Computed values

DFT (PBEsol) run on Hf3Nb2Cr3N8 [Pm], (100) biaxial strain, ε_∥ = +4.5%, ε_⊥ = 0 finished: mean NN distance = 2.145 Å, minimum first-shell distance around Cr = 2.079 Å, d_max from Cr to its first coordination shell = 2.257 Å
PBE+D3(BJ) run on Au3In4Sn [P4mm], lattice parameters set to Cu3In4Sn values finished: mean NN distance = 2.899 Å, Au-site bond distance averaged over the first neighbor shell = 3.012 Å
rev-vdW-DF2 run on ordered TlGaS0.25Se1.75 [Pm], (001) biaxial strain, ε_∥ = +3%, ε_⊥ = 0 finished: mean NN distance = 2.565 Å, minimum first-shell distance around S = 2.637 Å, d_max from S to its first coordination shell = 2.639 Å
r2SCAN+rVV10 run on ordered HfS0.5Se0.75Te0.75 [P3m1], lattice parameters set to Ti4S2Se3Te3 values finished: mean NN distance = 2.650 Å, Hf-site bond distance averaged over the first neighbor shell = 2.667 Å
DFT-LDA run on Sb2WO6 [Aea2], (001) biaxial strain, ε_∥ = -3%, ε_⊥ = 0 finished: mean NN distance = 1.925 Å, minimum first-shell distance around W = 1.794 Å, d_max from W to its first coordination shell = 2.003 Å
DFT (PBEsol) run on CrCl3 (chromium(III) chloride), 2D form, -1.5% equibiaxial in-plane strain finished: mean NN distance = 2.314 Å, thickness t measured between outermost atomic centres = 2.666 Å, minimum first-shell distance around Cl = 2.314 Å, d_max from Cl to its first coordination shell = 2.314 Å
DFT (PBEsol) run on CrMoC [I-4m2], lattice parameters set to WMoC values finished: mean NN distance = 1.973 Å, average distance from the Cr site to its 3 nearest neighbors = 2.074 Å
r2SCAN meta-GGA run on La3Co2 [R-3], on the lattice of La3Ir2 finished: mean NN distance = 2.536 Å, average distance from the Co site to its 9 nearest neighbors = 3.054 Å
r2SCAN meta-GGA run on ordered Ta0.75Nb0.25C [C2/m], +1.6% [010] uniaxial strain, lateral dimensions fixed finished: mean NN distance = 2.232 Å, minimum first-shell distance around Ta = 2.226 Å, d_max from Ta to its first coordination shell = 2.252 Å
DFT (PBEsol) run on ordered TiSe0.25S1.75, 2D form, uniaxial strain of -0.75% parallel to the shortest primitive vector (remark: doubtful: the cells may differ in a second way, such as a distortion that only some of them made, so their differences needn't come from the stated change) finished: mean NN distance = 2.386 Å, minimum first-shell distance around Se = 2.503 Å, d_max from Se to its first coordination shell = 2.570 Å, lateral strain ε_lat (in-plane) = 0.172 %
DFT (PBEsol) run on WSe2 (tungsten diselenide), 2D form finished: mean NN distance = 2.536 Å, thickness t measured between outermost atomic centres = 3.763 Å, lattice parameter a = 3.255 Å, lattice constant b = 5.889 Å, average distance from the Se site to its 3 nearest neighbors = 2.562 Å
DFT (PBEsol) run on B2NAs [R3m], lattice parameters set to B2NP values finished: mean NN distance = 1.660 Å, average distance from the As site to its 4 nearest neighbors = 1.910 Å
DFT (PBEsol) run on Pd3Bi2S2 [R-3m], under +1.2% shear between [0001] and [1-100] finished: mean NN distance = 2.484 Å, minimum first-shell distance around Bi = 2.818 Å, d_max from Bi to its first coordination shell = 3.026 Å
DFT (PBE) run on ordered Hf0.4Zr0.6S2, 2D form, +1.2% equibiaxial in-plane strain finished: mean NN distance = 2.572 Å, thickness t measured between outermost atomic centres = 2.873 Å, minimum first-shell distance around Zr = 2.580 Å, d_max from Zr to its first coordination shell = 2.586 Å
DFT (PBE) run on ordered Mg0.5Zn0.5O [R3m], (0001) biaxial strain, ε_∥ = +3%, ε_⊥ = 0 finished: mean NN distance = 2.022 Å, minimum first-shell distance around Zn = 2.024 Å, d_max from Zn to its first coordination shell = 2.055 Å
DFT (PBEsol) run on LiC [Immm], +4.5% biaxial strain in the (001) plane, other dimensions held finished: mean NN distance = 1.773 Å